DFT results

PBEsol ΔSCF on HSE06 geometries run on Si4O5N2 on Si(001), Si atom (bonded to 2 O at 1.63 to 1.64 Å, 1 N at 1.72 Å and 1 Si at 2.52 Å; 1.4 Å from the defect's centre; 3.7 Å into the amorphous Si4O5N2 from the interface) at an O vacancy (charge 0; 4.8 Å into the amorphous Si4O5N2 from the interface) in a stack (remark: atoms' shifts narrowly missed their lab check; one small model of the interface; the frozen core made Si's shifts 12% too large in test molecules) finished: Si 2p binding energy shift with respect to the same atom without the defect = -0.58 eV, initial-state term of ΔE_B(Si 2p) relative to the same atom in the defect-free model = -0.05 eV, screening part of the defect-induced Si 2p core-level shift (same atom, with vs. without the defect) = -0.53 eV
DFT-LDA run on polar orthorhombic Hf0.5Zr0.5O2 (space group Pca2₁), (001) film, in-plane biaxial strain +1%, a single quasi-random Hf16Zr16O64 configuration (remark: not checked against measurements) finished: average clamped static dielectric constant = 23.7, out-of-plane static dielectric constant at fixed strain = 23.7, direction-averaged optical permittivity = 5.33, static relative permittivity ε_r along the long axis a at constant strain = 20.9, static dielectric constant along b at fixed strain = 26.6, ε_cc(0) at fixed strain, c being the polar axis = 23.7
HSE06 hybrid DFT run on In-Ga-Zn oxide (amorphous, 3:1:1 metal atomic ratio), O vacancy holding one H (charge 0; as H on metal; the missing O was bonded to 2 In, 1 Ga and 1 Zn; nearest metals In at 2.0 Å, In at 2.1 Å, In at 2.5 Å, Zn at 2.6 Å and Ga at 3.2 Å) (remark: not checked against measurements; a learned potential made the glass) finished: energy with respect to the mean of the two adjacent charge states (positive means this state is never stable) = 1.70 eV
r2SCAN meta-GGA run on scandium trialuminide in Pm-3m, cubic, diffusion of interstitial S, at the highest-energy saddle point for 3D diffusion, S coordinated by 3 Al and 2 Sc finished: lower vibrational energy ħω of S perpendicular to the migration path (host atoms fixed) = 38 meV, higher S vibrational frequency ħω normal to the jump path in a rigid host lattice = 59 meV